Calculated properties

crystal & space group & functional & result \\
\hline
SrAu2Al3 & C2/m & DFT (r2SCAN) & states at the Fermi level per eV per atom of its element (Sr 4d) 0.57; states at the Fermi level per eV per atom of its element (Au 5d) 0.088; states at the Fermi level per eV per atom of its element (Al 3p) 0.44 \\
MnGeSe$_3$ & P2$_1$/m & r2SCAN+rVV10 & states at the Fermi level per eV per atom of its element (Mn 3d) 0.52; states at the Fermi level per eV per atom of its element (Ge 4s) 0.12; states at the Fermi level per eV per atom of its element (Ge 4p) 0.099; states at the Fermi level per eV per atom of its element (Se 4p) 0.41 \\
Y2Rh3Al & R-3m & DFT (r2SCAN) & states at the Fermi level per eV per atom of its element (Y 4d) 0.34; states at the Fermi level per eV per atom of its element (Rh 4d) 0.30; states at the Fermi level per eV per atom of its element (Al 3p) 0.34 \\
Al$_8$Pt$_3$La$_3$ & C2/m & DFT (r2SCAN) & states at the Fermi level per eV per atom of its element (La 5d) 0.68; states at the Fermi level per eV per atom of its element (La 4f) 0.086; states at the Fermi level per eV per atom of its element (Pt 5d) 0.20; states at the Fermi level per eV per atom of its element (Al 3p) 0.32 \\
AgPdTeO6 & P-31c & DFT (r2SCAN) & states at the Fermi level per eV per atom of its element (Ag 4d) 1.17; states at the Fermi level per eV per atom of its element (Pd 4d) 0.23; states at the Fermi level per eV per atom of its element (Te 5s) 0.007; states at the Fermi level per eV per atom of its element (Te 5p) 0.039; states at the Fermi level per eV per atom of its element (O 2p) 0.21 \\
Sc3CuAl3 & Imm2 & DFT (r2SCAN) & states at the Fermi level per eV per atom of its element (Sc 3d) 1.03; states at the Fermi level per eV per atom of its element (Cu 3d) 0.13; states at the Fermi level per eV per atom of its element (Al 3p) 0.29 \\
Au$_8$Sc & I4/mmm & DFT (r2SCAN) & states at the Fermi level per eV per atom of its element (Sc 3d) 0.80; states at the Fermi level per eV per atom of its element (Au 5d) 0.11 \\
WRh4Ir2 & C2/m & DFT (r2SCAN) & states at the Fermi level per eV per atom of its element (W 5d) 0.51; states at the Fermi level per eV per atom of its element (Rh 4d) 0.92; states at the Fermi level per eV per atom of its element (Ir 5d) 0.77 \\
Fr2Te2Se3 & C2/m & r2SCAN+rVV10 & states at the Fermi level per eV per atom of its element (Te 5s) 0.004; states at the Fermi level per eV per atom of its element (Te 5p) 0.12; states at the Fermi level per eV per atom of its element (Se 4p) 0.071 \\
PdLi & P$\bar{6}$m2 & DFT (r2SCAN) & states at the Fermi level per eV per atom of its element (Pd 4d) 0.30 \\
Al$_3$TiZr$_2$ & P6$_3$/mmc & DFT (r2SCAN) & states at the Fermi level per eV per atom of its element (Zr 4d) 1.02; states at the Fermi level per eV per atom of its element (Ti 3d) 1.75; states at the Fermi level per eV per atom of its element (Al 3p) 0.21 \\
Hg$_2$Cl$_5$ & C2/c & r2SCAN+rVV10 & states at the Fermi level per eV per atom of its element (Hg 5d) 0.027; states at the Fermi level per eV per atom of its element (Cl 3p) 0.14 \\
CaIrB & P-6m2 & DFT (r2SCAN) & states at the Fermi level per eV per atom of its element (Ca 3d) 0.28; states at the Fermi level per eV per atom of its element (Ir 5d) 0.28; states at the Fermi level per eV per atom of its element (B 2p) 0.24 \\
Rh3PtSn & P-1 & DFT (r2SCAN) & states at the Fermi level per eV per atom of its element (Rh 4d) 1.13; states at the Fermi level per eV per atom of its element (Pt 5d) 0.91; states at the Fermi level per eV per atom of its element (Sn 5s) 0.073; states at the Fermi level per eV per atom of its element (Sn 5p) 0.13 \\
Rh$_3$TiLa$_2$Ge$_4$ & P$\bar{4}$m2 & DFT (r2SCAN) & states at the Fermi level per eV per atom of its element (La 5d) 0.61; states at the Fermi level per eV per atom of its element (La 4f) 0.11; states at the Fermi level per eV per atom of its element (Ti 3d) 1.32; states at the Fermi level per eV per atom of its element (Rh 4d) 0.64; states at the Fermi level per eV per atom of its element (Ge 4s) 0.039; states at the Fermi level per eV per atom of its element (Ge 4p) 0.40 \\
Am$_2$C$_3$N$_6$ & C2/m & DFT (r2SCAN) & states at the Fermi level per eV per atom of its element (Am 6d) 0.013; states at the Fermi level per eV per atom of its element (Am 5f) 0.52; states at the Fermi level per eV per atom of its element (C 2p) 0.005; states at the Fermi level per eV per atom of its element (N 2p) 0.026 \\
Y6MgPd2 & Immm & DFT (r2SCAN) & states at the Fermi level per eV per atom of its element (Y 4d) 1.05; states at the Fermi level per eV per atom of its element (Pd 4d) 0.095 \\
SnSbSe$_3$ & R3m & r2SCAN+rVV10 & states at the Fermi level per eV per atom of its element (Sn 5s) 0.60; states at the Fermi level per eV per atom of its element (Sn 5p) 0.11; states at the Fermi level per eV per atom of its element (Sb 5s) 0.14; states at the Fermi level per eV per atom of its element (Sb 5p) 0.17; states at the Fermi level per eV per atom of its element (Se 4p) 0.57 \\
Ni$_{15}$VSi$_4$ & P4/mmm & DFT (r2SCAN) & states at the Fermi level per eV per atom of its element (V 3d) 0.84; states at the Fermi level per eV per atom of its element (Ni 3d) 0.26; states at the Fermi level per eV per atom of its element (Si 3p) 0.13 \\
SnIn$_3$La$_8$ & Pmmn & DFT (r2SCAN) & states at the Fermi level per eV per atom of its element (La 5d) 0.80; states at the Fermi level per eV per atom of its element (La 4f) 0.088; states at the Fermi level per eV per atom of its element (In 5s) 0.019; states at the Fermi level per eV per atom of its element (In 5p) 0.36; states at the Fermi level per eV per atom of its element (Sn 5s) 0.008; states at the Fermi level per eV per atom of its element (Sn 5p) 0.13 \\
SrPt3O4 & Pm-3n & DFT (r2SCAN) & states at the Fermi level per eV per atom of its element (Sr 4d) 0.008; states at the Fermi level per eV per atom of its element (Pt 5d) 0.28; states at the Fermi level per eV per atom of its element (O 2p) 0.035 \\
HfSi$_2$ & Fddd & DFT (r2SCAN) & states at the Fermi level per eV per atom of its element (Hf 5d) 0.51; states at the Fermi level per eV per atom of its element (Si 3p) 0.15 \\
RhNi$_2$Sb & P4/mmm & DFT (r2SCAN) & states at the Fermi level per eV per atom of its element (Ni 3d) 0.68; states at the Fermi level per eV per atom of its element (Rh 4d) 0.49; states at the Fermi level per eV per atom of its element (Sb 5s) 0.006; states at the Fermi level per eV per atom of its element (Sb 5p) 0.15 \\
ordered Ta$_{0.2}$Nb$_{0.8}$Mn & P4/mmm & DFT (r2SCAN) & states at the Fermi level per eV per atom of its element (Ta 5d) 0.14; states at the Fermi level per eV per atom of its element (Nb 4d) 0.18; states at the Fermi level per eV per atom of its element (Mn 3d) 0.28 \\
PtIr$_3$V$_2$ & Cmmm & DFT (r2SCAN) & states at the Fermi level per eV per atom of its element (V 3d) 0.89; states at the Fermi level per eV per atom of its element (Ir 5d) 0.44; states at the Fermi level per eV per atom of its element (Pt 5d) 0.34 \\
GaRhTi & P6$_3$/mmc & DFT (r2SCAN) & states at the Fermi level per eV per atom of its element (Ti 3d) 0.55; states at the Fermi level per eV per atom of its element (Rh 4d) 0.29; states at the Fermi level per eV per atom of its element (Ga 4s) 0.010; states at the Fermi level per eV per atom of its element (Ga 4p) 0.14 \\
Ga2Hf5N3 & R-3m & DFT (r2SCAN) & states at the Fermi level per eV per atom of its element (Ga 4s) 0.013; states at the Fermi level per eV per atom of its element (Ga 4p) 0.14; states at the Fermi level per eV per atom of its element (Hf 5d) 0.47; states at the Fermi level per eV per atom of its element (N 2p) 0.065 \\
Pd$_4$Ca$_4$Ge$_3$ & C2/c & DFT (r2SCAN) & states at the Fermi level per eV per atom of its element (Ca 3d) 0.25; states at the Fermi level per eV per atom of its element (Pd 4d) 0.21; states at the Fermi level per eV per atom of its element (Ge 4s) 0.029; states at the Fermi level per eV per atom of its element (Ge 4p) 0.54 \\
La$_8$CN$_3$ & C2/m & r2SCAN+rVV10 & states at the Fermi level per eV per atom of its element (La 5d) 0.53; states at the Fermi level per eV per atom of its element (La 4f) 0.067; states at the Fermi level per eV per atom of its element (C 2p) 0.098; states at the Fermi level per eV per atom of its element (N 2p) 0.066 \\
FeLiP & P4/nmm & DFT (r2SCAN) & states at the Fermi level per eV per atom of its element (Fe 3d) 0.23; states at the Fermi level per eV per atom of its element (P 3p) 0.043 \\
TbAg2Si2 & I4/mmm, #139 & DFT (r2SCAN) & states at the Fermi level per eV per atom of its element (Tb 5d) 0.38; states at the Fermi level per eV per atom of its element (Ag 4d) 0.043; states at the Fermi level per eV per atom of its element (Si 3p) 0.19 \\
Zn$_6$Ag$_5$Mg & Immm & DFT (r2SCAN) & states at the Fermi level per eV per atom of its element (Ag 4d) 0.033; states at the Fermi level per eV per atom of its element (Zn 3d) 0.004 \\